| Formula | Symmetry | System | Theory | Remark | Surface formation energy [J/m^2] |
|---|---|---|---|---|---|
| Cr₄Al₃ScMg₄S₁₆ (011) surface | P2/m, No. 10 | - | r2SCAN meta-GGA | - | 1.18 |
| W3CoB3 | Cmcm | (010) surface, no spin | r2SCAN meta-GGA | - | 3.54 |
| Nb₂Cu₃O₈ (011̄) surface | P1̄, No. 2 | - | r2SCAN meta-GGA | - | 0.77 |
| Nb6RhPd | Pm-3 | (100) surface | r2SCAN meta-GGA | - | 2.54 |
| Zr3SiC | Cmcm | (023) surface | r2SCAN meta-GGA | - | 2.15 |
| Ga₂Zr₅C₃ (011̄5) surface | R3̄m, No. 166 | - | r2SCAN meta-GGA | - | 1.97 |
| FeSe2 | Pa-3 | (211) surface, no spin | r2SCAN meta-GGA | may be polar | 1.11 |
| Sn₃Zr₅ (0001) surface | P6₃/mcm, No. 193 | - | r2SCAN meta-GGA | - | 1.58 |
| Al₂Ca₃O₆ (112̄0) surface | R3̄, No. 148 | - | r2SCAN meta-GGA | - | 1.31 |
| Ga₅Ca (202̄1) surface | P6/mmm, No. 191 | - | DFT-LDA | - | 0.63 |
| Sn₂GaFe₃ (101̄0) surface | P6/mmm, No. 191 | - | r2SCAN meta-GGA | - | 1.26 |
| In₃CuZr₅ (101̄1) surface | P6̄2m, No. 189 | - | DFT (PBEsol) | - | 1.74 |
| IrMn₂ (131) surface | Cmcm, No. 63 | - | r2SCAN meta-GGA | - | 2.02 |
| LuIn24Al7N32 | P1 | (1-10) surface | r2SCAN meta-GGA | - | 1.56 |
| NiMgGeO₄ (010) surface | Pnma, No. 62 | - | r2SCAN+U | - | 1.51 |
| Cu₁₆TlB₁₅Se₃₂ (102) surface | I4̄, No. 82 | - | r2SCAN meta-GGA | may be polar | 0.31 |